Simulation summary

Q: What does r2SCAN on PBEsol geometries give for randomly placed Cl atoms on Ir sites in Ir (Fm-3m) (2.9 per 100 lattice sites)?
A: The density of states at the Fermi level is 0.86 states/(eV atom).

Q: What does PBEsol on rescaled r2SCAN geometries give for a free-standing (110) nanofilm (thickness 0.22 nm) of tetragonal Os2Al3 (I4/mmm) (1-atom-thick layer)?
A: The density of states at the Fermi level is 0.814 states/(eV atom).

Task: estimate the DFT (PBEsol) result for tantalum atoms randomly occupying copper lattice sites in cubic copper (Cu) (Fm-3m) (N_defects/N_sites = 12.0/100).
Answer: density of states at the Fermi level 0.45 states/(eV atom)

Q: What does r2SCAN on PBEsol geometries give for randomly placed Mo atoms on Sc sites in Al3Sc (Pm-3m) (12.0 per 100 lattice sites, or 48% of the Sc sites)?
A: The density of states at the Fermi level is 0.47 states/(eV atom).

Q: What does LDA on PBEsol geometries give for site-exchange disorder in trigonal Ni2Al3 (P-3m1) (S_LRO = 0.50, versus 1 for the ordered crystal and 0 for random site occupancy) (remark: the lattice partly rebuilt itself on relaxing; not fully relaxed)?
A: The density of states at the Fermi level is 0.36 states/(eV atom) and the E − E_perfect per atom is 0.226 eV atom⁻¹.

Q: What does DFT (PBEsol) give for rhenium atoms randomly occupying tungsten lattice sites in cubic tungsten (W) (Im-3m) (N_defects/N_sites = 6.0/100)?
A: The density of states at the Fermi level is 0.56 states/(eV atom).

Q: What does RPBE on rescaled r2SCAN geometries give for a free-standing (100) nanofilm (thickness 0.72 nm) of cubic triniobium aluminide (Nb3Al) (Pm-3n) (slab of 5 atomic layers ending in aluminum/niobium planes on both sides) (remark: functionals differ widely on its moments)?
A: The density of states at the Fermi level is 1.15 states/(eV atom).

Q: What does r2SCAN on PBEsol geometries give for antimony atoms randomly occupying silicon lattice sites in orthorhombic titanium disilicide (TiSi2) (Fddd) (Si-site fraction 4%, overall site fraction 2.9/100)?
A: The density of states at the Fermi level is 0.33 states/(eV atom).

Q: What does PBEsol + non-self-consistent spin-orbit coupling on rescaled r2SCAN geometries give for a free-standing 0.56 nm diameter [10-10] nanowire of Re (P63/mmc) (8 atoms per repeat)?
A: The density of states at the Fermi level is 1.11 states/(eV atom).

Task: estimate the PBEsol + non-self-consistent spin-orbit coupling on rescaled r2SCAN geometries result for a free-standing 4.09 nm thick (110) film of WSi2 (I4/mmm) (18 atomic layers).
Answer: density of states at the Fermi level 0.209 states/(eV atom)

Q: What does r2SCAN on PBEsol geometries give for hafnium atoms randomly occupying silicon lattice sites in orthorhombic nickel monosilicide (NiSi) (Pnma) (Si-site fraction 6%, overall site fraction 3.1/100) (remark: many defects may have changed form on relaxing)?
A: The density of states at the Fermi level is 0.28 states/(eV atom).

Task: estimate the RPBE on rescaled r2SCAN geometries result for a free-standing (110) nanofilm (thickness 1.17 nm) of cubic niobium (Nb) (Im-3m) (5 layers of atoms, upper face decorated with ordered oxygen adatoms at an areal density of 6.4 nm⁻²).
Answer: Fermi-level DOS normalized per conductor atom 1.38 states/(eV atom)

Q: What does PBEsol on rescaled r2SCAN geometries give for a free-standing (112) nanofilm (thickness 0.68 nm) of tetragonal niobium arsenide (NbAs) (I4_1md) (asymmetric slab of 6 atomic layers, ordered Cl adlayer (3.2 atoms/nm²) on the Nb-terminated top surface) (remark: functionals differ widely on its moments)?
A: The Fermi-level DOS normalized per conductor atom is 0.957 states/(eV atom).

Task: estimate the PBEsol + non-self-consistent spin-orbit coupling on rescaled r2SCAN geometries result for a suspended 0.94 nm diameter [100]-oriented nanowire of cubic platinum dialuminide (PtAl2) (Fm-3m) (modeled as a periodic Al16Pt8 cell of 24 atoms).
Answer: density of states at the Fermi level 0.434 states/(eV atom)

Task: estimate the LDA on PBEsol geometries result for hafnium atoms randomly occupying aluminum lattice sites in tetragonal copper dialuminide (CuAl2) (I4/mcm) (Al-site fraction 4%, overall site fraction 2.9/100) (remark: many defects may have changed form on relaxing).
Answer: density of states at the Fermi level 0.34 states/(eV atom)

Task: estimate the r2SCAN on PBEsol geometries result for fluorine atoms randomly occupying rhodium lattice sites in cubic rhodium metal (Rh) (Fm-3m) (N_defects/N_sites = 2.9/100) (remark: many defects may have changed form on relaxing).
Answer: density of states at the Fermi level 1.2 states/(eV atom)

Task: estimate the PBEsol on rescaled r2SCAN geometries result for a free-standing 1.07 nm diameter [110] nanowire of ZrN (Fm-3m) (24 atoms per repeat, as Zr12N12) (remark: another spin state competes).
Answer: density of states at the Fermi level 0.439 states/(eV atom)

Task: estimate the RPBE on rescaled r2SCAN geometries result for a free-standing 1.79 nm thick (100) film of TaC (Fm-3m) (8 atomic layers).
Answer: density of states at the Fermi level 0.350 states/(eV atom)

Q: What does DFT (PBEsol) give for randomly placed interstitial N atoms in IrAl (Pm-3m) (6.1 per 100 lattice sites, begun on the site that a learned potential chose) (remark: the interstitials may not be on their most stable site; many interstitials left their starting site)?
A: The density of states at the Fermi level is 0.18 states/(eV atom).

Q: What does DFT (PBEsol) give for germanium atoms randomly occupying aluminum lattice sites in cubic aluminum (Al) (Fm-3m) (N_defects/N_sites = 5.8/100)?
A: The density of states at the Fermi level is 0.41 states/(eV atom).

Q: What does DFT (r2SCAN) give for a free-standing (100) nanofilm (thickness 1.22 nm) of cubic PtAl (P2_13) (thickness 10 atomic layers, each face terminated by Al and Pt and cut 0.92 Å above the subsurface Al/Pt layer, ordered Cl adatoms on the top face only, areal density 4.2 nm⁻²)?
A: The Fermi-level DOS normalized per conductor atom is 0.223 states/(eV atom).

Q: What does RPBE on rescaled PBEsol geometries give for a free-standing (100) nanofilm (thickness 1.73 nm) of cubic nickel (Ni) (Fm-3m) (10-layer slab) (remark: a lower magnetic state may have been missed)?
A: The density of states at the Fermi level is 1.71 states/(eV atom).

Task: estimate the r2SCAN on PBEsol geometries result for a random distribution of aluminum vacancies in orthorhombic Al3Ni (Pnma) (Al-site fraction 8%, overall site fraction 6.2/100) (remark: the lattice partly rebuilt itself on relaxing; a cell changed shape, which a film might not allow; not fully relaxed).
Answer: density of states at the Fermi level 0.28 states/(eV atom)

Task: estimate the PBEsol on rescaled r2SCAN geometries result for a free-standing (111) nanofilm (thickness 1.12 nm) of cubic OsAl (Pm-3m) (13 atomic planes thick, aluminum outermost on each side).
Answer: density of states at the Fermi level 0.812 states/(eV atom)

Q: What does RPBE on rescaled r2SCAN geometries give for a free-standing 1.25 nm thick (101) film of IrSi (Pnma) (18 atomic layers, both faces Ir-terminated and cut 0.21 Å above the next Si layer) (remark: functionals differ widely on its moments)?
A: The density of states at the Fermi level is 0.480 states/(eV atom).

Task: estimate the DFT (r2SCAN) result for a free-standing (10-11) nanofilm (thickness 0.43 nm) of hexagonal niobium disilicide (NbSi2) (P6_222) (11 atomic planes, both surfaces truncated at the Si plane 0.67 Å above the next Si plane) (remark: the relaxation wasn't fully converged; magnetic here, unlike the bulk, perhaps spuriously; functionals differ widely on its moments).
Answer: density of states at the Fermi level 0.307 states/(eV atom)

Task: estimate the r2SCAN on PBEsol geometries result for tungsten atoms randomly occupying aluminum lattice sites in cubic ruthenium aluminide (RuAl) (Pm-3m) (Al-site fraction 24%, overall site fraction 11.8/100).
Answer: density of states at the Fermi level 0.29 states/(eV atom)

Task: estimate the DFT (PBEsol) result for randomly placed V atoms on Mo sites in Mo (Im-3m) (6.0 per 100 lattice sites).
Answer: density of states at the Fermi level 0.52 states/(eV atom)

Task: estimate the LDA on PBEsol geometries result for nickel atoms randomly occupying silicon lattice sites in orthorhombic dinickel silicide (Ni2Si) (Pnma) (36% of Si sites or 12.0 defects per 100 total sites, initial magnetic moments parallel) (remark: a cell changed shape, which a film might not allow).
Answer: density of states at the Fermi level 0.83 states/(eV atom)

Task: estimate the DFT (r2SCAN) result for a free-standing 0.71 nm thick (0001) film of WC (P-6m2) (5 atomic layers, both faces W-terminated, with 6.8 F atoms/nm² adsorbed in an ordered layer on the top face).
Answer: Fermi-level DOS normalized per conductor atom 0.420 states/(eV atom)

Q: What does LDA on PBEsol geometries give for bromine atoms randomly occupying tantalum lattice sites in cubic tantalum (Ta) (Im-3m) (N_defects/N_sites = 3.0/100)?
A: The density of states at the Fermi level is 1.2 states/(eV atom).

Q: What does DFT (r2SCAN) give for a free-standing (11-20) nanofilm (thickness 0.68 nm) of hexagonal ruthenium (Ru) (P6_3/mmc) (5 layers of atoms, upper face decorated with ordered oxygen adatoms at an areal density of 5 nm⁻²) (remark: magnetic here, unlike the bulk, perhaps spuriously; functionals differ widely on its moments)?
A: The Fermi-level DOS normalized per conductor atom is 0.974 states/(eV atom).